formula & case & method & remark & arithmetic mean of the Br-Ti ICOHP over added Br atoms bonded to 1 Ti [eV] & average Br–Ti ICOBI of added Br atoms coordinated to 1 Ti \\
\hline
initially clean rutile TiO2(110) with 5.2 adsorbed HBr molecules per nm² & cell area 1.15 nm² & r2SCAN+rVV10 & a rebuilt layer, which a real surface needn't reach; from a provisional projection; sensitive to the slab's thickness & -2.91 & 0.64 \\